First-principles data

Q: What does GGA-PBEsol give for rhombohedral Hf3Ta3ZrV2 [R3]?
A: The formation energy per atom is 0.13 eV/atom.

Q: What does vdW-DF-cx give for monoclinic InTaO4 (indium tantalate) [C2/m] (remark: doubtful: it includes the strain energy of another functional's geometry)?
A: The formation energy per atom is -2.43 eV/atom.

Q: What does r2SCAN meta-GGA give for monoclinic Ba2Bi2S5 [C2/m]?
A: The formation energy per atom is -1.30 eV/atom.

Task: estimate the r²SCAN+D3(BJ)-ATM result for a sheet of Hf4ZrSTe9 [Cm] (1 layer).
Answer: formation energy per atom -1.01 eV/atom

Q: What does PET-MAD-S 1.6 (machine-learned potential) give for tetragonal Cd2HgSSe2 [I-4m2]?
A: The formation energy per atom is -0.61 eV/atom.

Task: estimate the HSE06 hybrid DFT result for triclinic Cu3AgGe2S6 [P1] (remark: doubtful: it includes the strain energy of another functional's geometry).
Answer: formation energy per atom -0.37 eV/atom

Q: What does r2SCAN meta-GGA give for tetragonal CoNi2Zn [I4/mmm]?
A: The formation energy per atom is -0.06 eV/atom.

Q: What does HSE06 hybrid DFT give for LaZn2In [Pmma] (remark: doubtful: it includes the strain energy of another functional's geometry)?
A: The formation energy per atom is -0.44 eV/atom.

Task: estimate the PET-OMat-S+D3(BJ) (machine-learned potential) result for triclinic PtTeSe4 [P-1].
Answer: formation energy per atom -0.16 eV/atom

Q: What does vdW-DF-C09 give for hexagonal BaGaAl [P-6m2] (remark: doubtful: it includes the strain energy of another functional's geometry)?
A: The formation energy per atom is -0.44 eV/atom.

Task: estimate the PET-OMat-S (machine-learned potential) result for Ca2PdPtIn12 [I4/mmm].
Answer: formation energy per atom -0.29 eV/atom

Q: What does r2SCAN meta-GGA give for monoclinic Ag7In3 [C2/m]?
A: The formation energy per atom is -0.04 eV/atom.

Task: estimate the r²SCAN+SOC result for monoclinic La6PS5 [C2/m] (remark: doubtful: it includes the strain energy of another functional's geometry).
Answer: formation energy per atom -2.38 eV/atom

Q: What does optB88-vdW give for tetragonal HfTi2Al2 [P4/mbm] (remark: doubtful: it includes the strain energy of another functional's geometry)?
A: The formation energy per atom is -0.31 eV/atom.

Task: estimate the r2SCAN meta-GGA result for tetragonal CuAlSeS [P-4].
Answer: formation energy per atom -0.86 eV/atom

Task: estimate the GGA-PBEsol result for cubic La6NiSn2 [Fm-3m].
Answer: formation energy per atom -0.46 eV/atom